Simulation summary

At the DFT (PBEsol) level, rhombohedral Cu2NiSr in R3m, No. 160 shows a minimum optical phonon frequency ω_min at the Γ point (imaginary modes negative) of 65.37 cm⁻¹.
According to DFT (PBEsol), tetragonal RhV5Si2 in P-4m2, No. 115 has a ρ(300 K) of 38 μΩ cm.
According to PBEsol+SOC, cubic AlZnLiSc in F-43m, No. 216 has a heat of formation of -0.3 eV atom⁻¹.
According to BEEF-vdW, trigonal Zn2BeSe3 in P3m1, No. 156 has a heat of formation of -0.7 eV atom⁻¹.
According to DFT (PBEsol), trigonal Zn2Au2Ba3As4 in P-3m1, No. 164 has an average volume per atom of 25 Å3/atom.
At the MACE-MPA-0 (machine-learned potential) level, trigonal Sc3C2 in P-3m1, No. 164 (at p = 15 GPa) (remark: doubtful: it relaxed to a cell whose proportions differ from the given one's by over 8%; without LO-TO splitting) shows a highest Γ-point phonon frequency of 577 cm⁻¹.
According to DFT (r2SCAN), rhombohedral LiNaKAs in R3m, No. 160 has an average volume per atom of 28 Å3/atom.
At the HISS level, trigonal AgRbSiF6 in P312, No. 149 shows a calculated E_gap of 6.4 eV.
According to hybrid DFT (HSE06), tetragonal MgCN2 (magnesium cyanamide) in I-42d, No. 122 has a calculated E_gap of 5.5 eV.
At the DFT (r2SCAN) level, hexagonal Al3NP2 in P6_3mc, No. 186 (remark: without LO-TO splitting) shows a highest Γ-point phonon frequency of 752 cm⁻¹.
At the DFT (r2SCAN) level, orthorhombic NiRhMo2 in Pmmm, No. 47 shows a minimum optical phonon frequency ω_min at the Γ point (imaginary modes negative) of 129.6 cm⁻¹.
At the PET-OMAD-S (machine-learned potential) level, monoclinic LaCN2I in P2_1/m, No. 11 shows an average volume per atom of 18 Å3/atom.
According to hybrid DFT (HSE06), orthorhombic CoNb in Pmma, No. 51 has a density of states within about 0.4 eV of the Fermi energy of 0.665 states/eV per atom and a maximum phonon frequency at Γ (simulation cell) of 232.1 cm⁻¹.
At the MACE-MPA-0 (machine-learned potential) level, monoclinic GaNb5 in P2/m, No. 10 shows a Voigt–Reuss–Hill shear modulus of 45.17 GPa, a Young's modulus (Voigt–Reuss–Hill average) of 124.9 GPa, a Poisson's ratio (Hill) of 0.383, a longitudinal sound speed in the polycrystalline material of 5.322 km/s, a polycrystalline shear wave velocity of 2.320 km/s and a θ_D from elastic constants of 299.8 K.
According to DFT (r2SCAN), Ta3NbAs4 in C2 has a unit-cell edge length a of 4.874 Å, a b of 11.72 Å, a unit-cell edge length c of 4.874 Å, a ρ of 11.16 g/cm^3, a ⟨d_NN⟩ of 2.612 Å and a cell angle beta (conventional cell) of 90.09 deg.
According to TASK, Rb4BeP2 in R-3m has an effective mass of electrons of 0.41 m0.